First-principles data

compound & symmetry & theory & result \\
\hline
SnAu$_{7}$ & Fm$\bar{3}$m & r2SCAN & theoretical density 17.09 g/cc; mean nearest-neighbour (NN) spacing 2.952 Å; a-axis lattice constant 8.349 Å; mean distance between the gold site and the 12 closest atoms 2.952 Å \\
AlB2-type Ga$_{2}$Ba & P6/mmm & r2SCAN+SOC & ΔH$_{f}$ -0.6 eV per atom \\
Cu6ZnAl & P-6m2 & HSE06 & near-Fermi-level density of states (DOS, window half-width ≈ 0.2 eV) 0.246 states/eV per atom \\
Pt$_{3}$Se$_{8}$ & R$\bar{3}$ & LDA & ΔH$_{f}$ -0.3 eV per atom \\